First-principles data

GaN(10-10) (clean surface), surface N atom (bonded to 3 Ga, and to Si of the adsorbate; 0.1 Å above the adsorbate-free surface's top heavy atom) beside reacted SiH3(NiPr2) (split into C6H16NSi (on Ga and N) and H (on Ga)), areal coverage of 1.01 per square nanometer by r²SCAN+rVV10 (remark: other products may be lower) → shortest N–Ga bond 1.96 angstrom, max. N-Ga bond distance 2.05 angstrom, surface–adsorbate N–Si bond length 1.73 angstrom